Computed values

crystal & functional & remark & highest-frequency Γ mode without LO–TO splitting [cm⁻¹] \\
\hline
CuAu-ordered CuAlSe$_{2}$ & r2SCAN+rVV10 & without LO-TO splitting & 377 \\